Computed values

According to DFT-PBEsol, the Gd_{Bi} defect in Bi2Si3O9 in P63/m (1-in-4 replacement) has a unit cell dimension a of 6.726 Å, a c of 9.732 Å, a mean dopant–neighbour distance over the 3 closest atoms of 2.205 Å and a change in average atomic volume of -0.874 %. At the BEEF-vdW level, the neutral v_{Sc} defect (13-fold site) in Sc3Ge2 in R-3 (30-site supercell) shows a N(E) within ~0.4 eV of EF of 0.668 states/eV per atom. At the hybrid DFT (HSE06) level, the neutral v_{Zn} defect (site 3 of 4) in CdZn4Se2Te3 in Cm (relative to the pure elements, supercell of 30 atoms) (remark: doubtful: it includes the strain energy of another functional's geometry) shows a defect formation enthalpy ΔHf of 3.28 eV. At the RS-DDH level, the Fe_{Be} defect in B3 BeSe (1-in-27 replacement) shows a cell spin magnetic moment of 4 Bohr magnetons and a maximum local spin moment of 3.414 Bohr magnetons. At the DFT-PBEsol level, a film, in (010) orientation, of Fe2CoPt3 (~11 Å slab cut parallel to the {110} planes of the tetragonal parent structure) shows a N(E) within ~0.2 eV of EF of 0.944 states/eV per atom, a spin polarisation in the vicinity of the Fermi level of -55.50 % and a maximum local spin moment of 3.122 Bohr magnetons. According to DFT (r2SCAN), a Cs2KRhCl6(1 1 0) slab in Fm-3m (7.4 Å thick film) has a surface energy σ of 0.22 J/m2. According to MS-PBEl, a Ti3Pd4(1 0 1) slab in I4/mmm (9.6 Å thick film) has an electron work function of 3.98 eV. At the DFT (r2SCAN) level, L12 FeNi3 in Pm-3m shows a magnetic moment per atom of 1.31 Bohr magnetons per atom. In experiments on FeNi3 (Pm-3m), the saturation moment per atom is 1.2 μB (Cu3Au type, 0 K, ordered state).